Calculated properties

| Compound | Space group | System | Theory | Remark | Result |
|---|---|---|---|---|---|
| intermetallic CoCuAl | F-43m | Mn_Cu defect, substituted fraction x = 1/8 | PBEsol | - | electronic density of states near the Fermi level (within about 0.4 eV) 1.010 states/eV per atom; degree of spin polarisation around EF -22.83 %; maximum site-projected spin moment 1.064 μB |
| intermetallic CaLa | Pm-3m | - | PBE | - | electronic density of states near the Fermi level (within about 0.4 eV) 1.446 states/eV per atom; Voigt–Reuss–Hill shear modulus 15.44 GPa; E_VRH 38.84 GPa; elastic constant C11 35.38 GPa; elastic constant C12 22.34 GPa; elastic constant C44 27.16 GPa |
| SiSn | R3m | P substituting for Si (next to 4 Sn), 25% P | PBE | - | electronic density of states near the Fermi level (within about 0.4 eV) 0.198 states/eV per atom |
| intermetallic YPtGa3 | I-4m2 | Pt_Ga⁰ defect (5-fold site), simulation box of 25 atoms | LDA | - | electronic density of states near the Fermi level (within about 0.4 eV) 0.432 states/eV per atom |
| AlGa3N2P2 | P3m1 | +2.4% biaxial strain in the (0001) plane | LDA | - | electronic density of states near the Fermi level (within about 0.4 eV) 0.072 states/eV per atom |
| intermetallic Fe2Pt3PdNi2 | Cmmm | - | AM05 | - | electronic density of states near the Fermi level (within about 0.4 eV) 0.993 states/eV per atom; degree of spin polarisation around EF -49.12 %; maximum site-projected spin moment 3.181 μB |
| indium manganese iron oxide In2MnFeO6 | P-6m2 | V_O⁰ defect (next to 3 Fe), simulation box of 30 atoms | PBEsol | - | electronic density of states near the Fermi level (within about 0.4 eV) 0.315 states/eV per atom; degree of spin polarisation around EF -32.95 %; total spin moment ms of the cell 19.7 μB; maximum site-projected spin moment 3.445 μB |
| cobalt nickel silicide Co3NiSi8 | Cmmm | Co_i⁰ defect, simulation box of 24 atoms | PBE | - | electronic density of states near the Fermi level (within about 0.4 eV) 0.279 states/eV per atom |
| Nb3S4 | P63/m | - | GFN1-xTB (tight binding) | - | electronic density of states near the Fermi level (within about 0.4 eV) 0.744 states/eV per atom |
| C3GeSi4 | P-4m2 | V_Ge⁰ defect, simulation box of 32 atoms | r2SCAN | - | electronic density of states near the Fermi level (within about 0.4 eV) 0.126 states/eV per atom |
| hafnium titanium selenide Hf2TiSe6 | P-3m1 | Ti_Hf⁰ defect, simulation box of 36 atoms | PBE+D3(BJ) | doubtful | electronic density of states near the Fermi level (within about 0.4 eV) 0.221 states/eV per atom |
| HfZrB4 | Immm | - | PBEsol | - | electronic density of states near the Fermi level (within about 0.4 eV) 0.095 states/eV per atom |
| tantalum niobium phosphide Ta2NbP3 | C2 | W_Ta defect (site 1 of 2), substituted fraction x = 1/10 | r²SCAN+D3(BJ) | - | electronic density of states near the Fermi level (within about 0.4 eV) 0.182 states/eV per atom |
| intermetallic SrAg2 | Imma | Hf_Sr defect, substituted fraction x = 1/8 | r2SCAN | - | electronic density of states near the Fermi level (within about 0.4 eV) 0.505 states/eV per atom |
| intermetallic PdAl2 | Fm-3m | - | PBEsol | doubtful | electronic density of states near the Fermi level (within about 0.4 eV) 0.344 states/eV per atom |
| hafnium titanium niobium nitride Hf2Ti2NbN5 | Cm | - | LDA | - | electronic density of states near the Fermi level (within about 0.4 eV) 0.374 states/eV per atom |